Simulation summary

HSE06 (partly with r2SCAN force constants) + T-matrix and Boltzmann transport gives Fe on C's site in 3C-SiC (F-43m) (charge +3, 3 unpaired electrons, Fe relaxed off the site, like an interstitial beside a vacancy, no free-carrier scattering, 1e20 defects/cm³) (remark: the same calculation in r2SCAN missed its lab check on dopants that give free carriers; the defect's scattering is probably a little low; leaves out scattering by the defect's spin or reorientation; from a small supercell, whose images affect the defect strongly) an average phonon-defect scattering rate at 2 THz due to force-constant changes only of 0.50 ns⁻¹, an average phonon-defect scattering rate at 3 THz due to force-constant changes only of 3.7 ns⁻¹, an average phonon-defect scattering rate at 4 THz due to force-constant changes only of 26 ns⁻¹, an average phonon-defect scattering rate at 6 THz due to force-constant changes only of 150 ns⁻¹, an average phonon-defect scattering rate at 8 THz due to force-constant changes only of 190 ns⁻¹ and an average phonon-defect scattering rate at 12 THz due to force-constant changes only of 150 ns⁻¹.